Simulation summary

Sn₂CuAg₅ (Pmm2), -2% biaxial strain in the (100) plane / PBEsol / E_strained − E_unstrained: 7.556 meV per atom / average in-plane stress (tensile positive): -3.363 GPa
WMoO6 (P4cc), -0.5% biaxial strain in the (001) plane / SevenNet-0 (machine-learned potential) / E_strained − E_unstrained: 0.144 meV per atom / average in-plane stress (tensile positive): -0.358 GPa